Calculated properties

* CaMg2NBi (space group P4/mmm, no. 123): DFT-HSE06 (remark: doubtful: it includes the strain energy of another functional's geometry) mixing energy relative to Ca3NBi and Mg3NBi in the Pm-3m structure 23.93 meV atom⁻¹